First-principles data

binary-encounter-Bethe (BEB) theory on G0W0 levels//ωB97X-D3(BJ) run on gaseous AlMe2(NHMe), name: dimethyl(methylamido)aluminium (remark: not checked against measurements) finished: total electron impact ionisation cross-section at 10 eV = 0.148 Å², total electron impact ionisation cross-section at 12 eV = 0.788 Å², total electron impact ionisation cross-section at 15 eV = 2.43 Å², total electron impact ionisation cross-section at 20 eV = 6.15 Å², total electron impact ionisation cross-section at 30 eV = 11.2 Å², total electron impact ionisation cross-section at 50 eV = 15.0 Å²
HSE06 run on 4H-silicon carbide in #186, P-on-C substitution complexed with a vanadium-on-Si substitution, most favourable atomic arrangement for each defect charge (remark: not checked against measurements) finished: lowest principal value of the force dipole tensor at defect charge q = 0 (positive when it dilates the crystal) = 13.0 eV, intermediate eigenvalue of the elastic dipole tensor in charge state 0 (positive for lattice expansion) = 26.2 eV, P1 in the 0 charge state (elastic dipole principal values ordered P1 ≥ P2 ≥ P3, positive for dilatation of the crystal) = 26.2 eV
r2SCAN+rVV10 run on Cl-terminated Si₀.₅Ge₀.₅(100)-(2×1) with one Cl per dimer atom, etch step (*Si)GeCl3 → *SiCl + GeCl2(g) (GeCl2 leaving; once the site has reacted with 2 Cl2), at the Ge that starts bonded to Cl at 2.18, Cl at 2.18, Cl at 2.20, Cl at 2.77 and Si at 2.53 Å, whose 2.18 Å bond breaks, whose 2.53 Å bond breaks, 1.22 nm² cell (remark: includes the strain of a crowded layer; its k-points omit Γ, so the gap may be too wide; one random arrangement of the alloy) finished: HOMO level of the slab before the etch step (E_vac = 0) = -6.57 eV, lowest unoccupied level of the slab relative to the vacuum level before reaction = -5.03 eV
r2SCAN run on beta-Si3N4 in P63/m, Mg on Si's site next to Si on N's site, charge -1, on the N site with 3 Si at 1.73 Å (remark: such values missed their lab check) finished: initial-state ΔBE(N 1s) vs. defect-free crystal (single atom at r = 2.0 Å from defect center) = -2.22 eV, initial-state ΔBE(N 1s) vs. defect-free crystal (single atom at r = 2.1 Å from defect center) = -2.22 eV, initial-state ΔBE(N 1s) vs. defect-free crystal (single atom at r = 2.2 Å from defect center) = -2.13 eV, initial-state ΔBE(N 1s) vs. defect-free crystal (single atom at r = 2.9 Å from defect center) = 1.23 eV, initial-state ΔBE(N 1s) vs. defect-free crystal (single atom at r = 3.4 Å from defect center) = -0.16 eV, initial-state ΔBE(N 1s) vs. defect-free crystal (single atom at r = 3.7 Å from defect center) = -0.52 eV
LDA run on bilayer of GaSe-type Ga2SeTe (Se-Ga-Ga-Te from the bottom) on SnSe2 sliding from AbC AccA to AbC BaaB stacking, stacking sequence read from the bottom up, capital letters denote anions, lattice-matched by strain (remark: not checked against measurements; rough, as the gap is nearly or fully closed; the LDA lacks long-range dispersion) finished: interlayer binding energy (in AbC BaaB stacking) = 10.81 meV/Å²
r2SCAN-D4/SMD//B3LYP-D4 with no outer waters run on aqueous conversion of [Fe(C6H15NO3)(H2O)5]³⁺ (octahedral, sextet, ligand bound by 1 alcohol O, protonated at alcohol O ×2 and amine N) to [Fe(C6H15NO3)(H2O)4]³⁺ (octahedral, sextet, ligand bound by 1 alcohol O and 1 alcohol OH, protonated at alcohol O, amine N and coordinated alcohol O), balanced by liquid water; ligand, in any protonation state: triethanolamine (remark: not checked against measurements) finished: standard Gibbs energy difference (products − reactants) at 25 °C = 18.0 kJ/mol
LAK on r2SCAN geometries run on hexagonal wurtzite CdSe (P6₃mc) containing 4.9×10²⁰ In per cm³ on Cd sites, 2.78% of them, neutral dopant repeated periodically, cell clamped at the dopant-free r2SCAN+rVV10 lattice, SO coupling ignored (remark: not checked against measurements) finished: root-mean-square matrix element for electron scattering by dopants, multiplied by the cell volume, at wavevector transfer 0.45 Å⁻¹ and 0.98 eV from the band edge = 220 eV Å³
HSE06 run on an N vacancy with added F near the interface of Si2N2O on Si(001), 0.2 Å into the Si from interface 1 (remark: one site in one model) finished: total spin magnetic moment (q = -2) = 0.00 Bohr magnetons, shortest bond length of the F atom, to Si, charge state -2 = 1.578 angstrom, Q(F) from IAO analysis, charge state -2 = -0.53 e
rev-vdW-DF2 on r2SCAN+rVV10 geometries run on amorphous SiO₂ (densified), reaction Si-O + H2 → Si-H + H-O of one molecule with one Si-O bond, for the bond with the lowest-lying transition state identified (remark: barely checked against measurements; the glass is a bond-switching model; probably about 0.2 eV too low, to judge by coupled cluster on molecules) finished: activation energy Ea from the lowest-energy pre-reaction state at the bond = 1.71 eV
HSE06 ΔSCF on r2SCAN+rVV10 geometries run on pristine Cu₂O (111) facet, surface O atom (bonded to Cu, and to C of the adsorbate; 1.3 Å above the adsorbate-free surface's top heavy atom) beside reacted 1,3-dimethylimidazol-2-ylidene (turned into C5H8N2O (with O from the slab, with no bond to the surface)), adsorbate coverage of 0.81 per nm² (remark: its lab check passed, but had no case like this; another termination may be more stable; the surface is metastable, as it has a lower form; includes a rearrangement of the slab; other products may be lower) finished: O 1s core-level binding energy (CLBE, from the surface's pre-adsorption vacuum level, aligned to one measured peak) = 537.36 eV, ΔBE(O 1s) vs. the substrate peak = 1.69 eV
HSE06 ΔSCF on r2SCAN geometries run on amorphous In-Ga-Zn-O (In:Ga:Zn = 3:1:2), In atom (with a share of the trapped electrons; neighbours O at 2.20, 2.28, 2.29 and 2.38 Å; H at 1.83 Å; nearest metal Ga at 2.63 Å; 1.83 Å from the defect) at an O vacancy with one H 2.8 Å away (charge -1; as H on metal; the missing O was bonded to 1 In, 1 Ga and 2 Zn; the metals nearest to the vacant site are Ga at 1.5 Å, In at 1.8 Å, Zn at 2.7 Å, Zn at 2.9 Å and Zn at 3.0 Å) (remark: not checked against measurements; a learned potential made the glass; it may ionize in a larger cell; metals trap two of the electrons, and in HSE06 such forms are almost never as stable as charge +1; without the cell's charged background, about 0.2 eV higher per unit of positive charge) finished: In 3d binding energy relative to the average for indium in the defect-free film = -0.79 eV
detailed balance with unit sticking on rev-vdW-DF2 run on Al(EtCp)I2 adsorbed on Al-terminated Ni2Al3(10-11) (remark: this method missed its lab check on binding energies; an adsorbate's ring lies on the surface, and has nearly left its metal; some starts fell apart, so it may be short-lived) finished: log10 of the desorption rate constant in s⁻¹ at 200 °C = -12.8, log10 of the desorption rate constant in s⁻¹ at 300 °C = -7.4, log10 of the desorption rate constant in s⁻¹ at 400 °C = -3.6